Simulation summary

Crystal	System	Functional	Remark	Result
He–Ir pair (neutral atoms, isolated)	lowest electronic state found, relative to the separate atoms	scalar-relativistic CCSD(T)	not checked against measurements; lacks spin-orbit coupling, which matters here	interaction potential at an internuclear distance of 2.4 Å 0.420 eV; interaction potential at an internuclear distance of 2.6 Å 0.176 eV; interaction potential at an internuclear distance of 2.8 Å 0.098 eV
bare Ru(0001)	reaction AlMe3 → AlMe2* + Me* (AlMe3 = trimethylaluminium) at a full inhibitor layer of butanethiol (bound by BuSH → C4H9S* + ½ H2; 5.7 per nm²), less one molecule per cell,, 1.57 nm² cell, gas at 10 Pa	transition-state theory on optB88-vdW//r2SCAN+rVV10	not checked against measurements; from a constrained structure, not a true saddle; the top may be a constrained point on the way into the layer; with estimated vibrations	log10 of the forward rate constant from the adsorbed state (s⁻¹) at 250 °C 10.9